Simulation summary

monoclinic Ta-Nb-Ru-Pt compound Ta2NbRu6Pt3 (C2/m) by r²SCAN -> volume 14.8 Å³ per atom
cubic LiAg3TiS4 (lithium silver titanium sulfide) (P-43m) by GGA-PBEsol -> bulk modulus 39 GPa